First-principles data

Within r2SCAN meta-GGA, Sm2Pd3Si5 (#72) is found to have a phonon-limited resistivity at 300 K along the best direction in r2SCAN of 20.95 μΩ cm. Ta7Mo5 (P4/mmm) was studied in r2SCAN meta-GGA, where its phonon-limited resistivity at 300 K along the best direction in r2SCAN equals 9.50 μΩ cm, its ratio of the highest to the lowest resistivity by direction in r2SCAN equals 1.69, its phonon-limited resistivity at 77 K by Ziman's formula in r2SCAN equals 1.63 μΩ cm, its rise of the phonon-limited resistivity with temperature at 300 K in r2SCAN equals 0.364 % per K, its Drude lifetime of the electrons at 300 K in r2SCAN equals 9.5 fs and its plasma energy in r2SCAN equals 6.84 eV. Within r2SCAN meta-GGA, Ta2Mo2C3 (#166) is found to have a phonon-limited resistivity at 300 K along the best direction in r2SCAN of 18.51 μΩ cm, a ratio of the highest to the lowest resistivity by direction in r2SCAN of 4.68, a phonon-limited resistivity at 77 K by Ziman's formula in r2SCAN of 3.23 μΩ cm, a rise of the phonon-limited resistivity with temperature at 300 K in r2SCAN of 0.396 % per K, a Drude lifetime of the electrons at 300 K in r2SCAN of 7.8 fs and a plasma energy in r2SCAN of 5.01 eV. CaErTe2 (R-3m) was studied in r2SCAN meta-GGA, where its phonon-limited resistivity at 300 K along the best direction in r2SCAN equals 28.56 μΩ cm. Within r2SCAN meta-GGA, Zr6AgIn (#200) is found to have a phonon-limited resistivity at 300 K along the best direction in r2SCAN of 49.96 μΩ cm. Within r2SCAN meta-GGA, Er6YS8 (#225) is found to have a phonon-limited resistivity at 300 K along the best direction in r2SCAN of 28.96 μΩ cm. eta2-CuAl (#12) was studied in r2SCAN meta-GGA, where its phonon-limited resistivity at 300 K along the best direction in r2SCAN equals 4.06 μΩ cm, its ratio of the highest to the lowest resistivity by direction in r2SCAN equals 1.54, its phonon-limited resistivity at 77 K by Ziman's formula in r2SCAN equals 0.56 μΩ cm, its rise of the phonon-limited resistivity with temperature at 300 K in r2SCAN equals 0.386 % per K, its Drude lifetime of the electrons at 300 K in r2SCAN equals 22.1 fs and its plasma energy in r2SCAN equals 6.81 eV. La3Ag2Zn2Si4 (#71) was studied in r2SCAN meta-GGA, where its phonon-limited resistivity at 300 K along the best direction in r2SCAN equals 45.41 μΩ cm. Within r2SCAN meta-GGA, Ti5VC5 (#12) is found to have a phonon-limited resistivity at 300 K along the best direction in r2SCAN of 29.14 μΩ cm. ZnTi4N3 (#194) was studied in r2SCAN meta-GGA, where its phonon-limited resistivity at 300 K along the best direction in r2SCAN equals 60.40 μΩ cm. Within r2SCAN meta-GGA, La2CdSi2 (#127) is found to have a phonon-limited resistivity at 300 K along the best direction in r2SCAN of 69.63 μΩ cm. Within r2SCAN meta-GGA, ZrTa2C3 (#164) is found to have a phonon-limited resistivity at 300 K along the best direction in r2SCAN of 19.35 μΩ cm, a ratio of the highest to the lowest resistivity by direction in r2SCAN of 1.07, a phonon-limited resistivity at 77 K by Ziman's formula in r2SCAN of 2.66 μΩ cm, a rise of the phonon-limited resistivity with temperature at 300 K in r2SCAN of 0.423 % per K, a Drude lifetime of the electrons at 300 K in r2SCAN of 6.1 fs and a plasma energy in r2SCAN of 6.32 eV.